{"formula": "fluorinated wurtzite ZnO(10-10), with 11.9 F per nm²", "case": "Cl atom (in Cl2HSi; bonded to Si; Cl-Si 2.03 Å) of reacted SiHCl3 (split into Cl2HSi (on O) and Cl (on Zn)), coverage 0.75 per nm²", "xc": "r2SCAN+rVV10", "remark": "the surface is metastable, as it has a lower form; other products may be lower", "vertical distance above the highest heavy atom of the adsorbate-free surface [Å]": 0.7}
{"formula": "clean GaN(10-10)", "case": "F atom (bonded to Mo, and to Ga of the surface; F-Mo 2.10 Å, F-surface Ga 1.95 Å) of intact adsorbed MoF6, surface coverage 1.01 nm⁻²", "xc": "r2SCAN+rVV10", "vertical distance above the highest heavy atom of the adsorbate-free surface [Å]": 1.6}
{"formula": "bixbyite-phase In2O3 (111) surface after fluorination (3.4 × 10¹⁴ bridging F atoms/cm²)", "case": "F atom (in F5Mo; bonded to Mo, and to In of the surface; F-Mo 2.08 Å, F-surface In 2.12 Å) of reacted MoF6 (split into F5MoO (with O from the slab, on In) and F (on In)), surface coverage 0.56 nm⁻²", "xc": "r2SCAN+rVV10", "remark": "other products may be lower", "vertical distance above the highest heavy atom of the adsorbate-free surface [Å]": 0.9}
{"formula": "amorphous InGaZnO4 surface at a coverage of 6.9 OH per nm²", "case": "C atom (bonded to N and 3 C; C-N 1.47 Å, C-C 1.53 Å) of intact adsorbed SiH2(NHtBu)2, surface coverage 0.43 nm⁻²", "xc": "r2SCAN+rVV10", "remark": "one small patch, and a learned potential made the glass; the surface is metastable, as it has a lower form; a bond of the surface opens", "vertical distance above the highest heavy atom of the adsorbate-free surface [Å]": 3.3}